First-principles data

clean Si(001)-(2×1) surface, band of the umbrella of CH3 bonded to Si (one mode per cell) at the reacting site after the step SiH3CH3(g) → SiH2CH3* + H* (at the two atoms of one dimer (bare Si and bare Ge)), 2.4 nm² cell by r²SCAN+rVV10 (remark: not checked against measurements; this method's intensities are noisy on Si and Ge, and weak ones by twofold or more; the product may have lower forms) => out-of-plane IR intensity per cell 0.0 km/mol
wurtzite Al0.75Sc0.25N with In on 2.08% of the cation sites, stress-free, one quasi-random Al35Sc12InN48 cell by r²SCAN+rVV10 => N effective coordination number 3.8, mean bond length of nitrogen atoms 1.934 Å
polar o-ZrO2 with 18.8% of the cations replaced by Sb and 4.69% of the O sites left vacant as compensation, stress-free, one quasi-random Zr26Sb6O61 cell, uniform polarization reversal with oxygen crossing the cation planes, through Pbcm by DFT-LDA (remark: the same calculation in r2SCAN+rVV10 missed its lab check; real films switch at far lower fields) => E_c,int from the path's maximum slope, forward direction 17.2 MV/cm, E_c (intrinsic, max. path slope, backward) 10.3 MV/cm
gas-phase dissociation Ge(CH2SiMe3)Cl3⁻ → GeCl3⁻ + CH2SiMe3 by ωB97M-V//ωB97X-D3(BJ) (remark: not checked against measurements) => 0 K dissociation energy 0.86 eV
amorphous SiO2 with 4.1 OH per nm², reaction O-H* + ZrCl4 → O-ZrCl3* + HCl at a full inhibitor layer of (dimethylamino)trimethylsilane (bound by SiMe3(NMe2) + H* → SiC3H9* + C2H7N; 2.8 per nm²), less one molecule per cell,, 1.45 nm² cell, gas at 10 Pa by transition-state theory on optB88-vdW//r²SCAN+rVV10 (remark: not checked against measurements; one patch of a glass that a learned potential made; the slab has a lower form; with estimated vibrations) => lg(r_net / s⁻¹) per site, competing pathways excluded, T = 150 °C 4.0, lg(r_net / s⁻¹) per site, competing pathways excluded, T = 250 °C 3.5, lg(r_net / s⁻¹) per site, competing pathways excluded, T = 350 °C 3.0
the (20-21)[1-210] symmetric tilt grain boundary in hcp Ru by r2SCAN meta-GGA (remark: not checked against measurements) => work of separation into two free surfaces 5.50 J/m^2
Al2Pd (Fm-3m, No. 225) by r²SCAN + Boltzmann transport (remark: this method missed its lab check) => electron mean free path at 295 K, ρλ/ρ_ph 12.5 nm, current-weighted mean electron scattering length λ_mfp at 295 K 13.3 nm
Cu (Fm-3m), cleavage through a sheet of Si on Cu sites in the (111) plane, 4.52 Si per nm² or 1 per 4 primitive cells of the plane, neutral cell, cut between atomic planes 2.06 Å apart by r2SCAN meta-GGA (remark: not checked against measurements) => relaxed work of separation W_sep (both surfaces combined) 2.79 J/m^2